1. TlBiCl6 in R-3m: BEEF-vdW volume 36.7 Å³/atom
2. ordered Ga0.2Al0.8P0.8Sb0.2 in R3m: HSE computed minimum direct band gap 0.954 eV
3. La2AlSi in Amm2: r²SCAN longest Al–neighbour distance in the first coordination sphere 2.631 Å
4. FeNi5 in Cmmm, under uniaxial strain of +1.5% in the [001] direction: EAM (force field) strain energy 0.878 meV per atom, axial stress under uniaxial loading (tensile positive) 1.762 GPa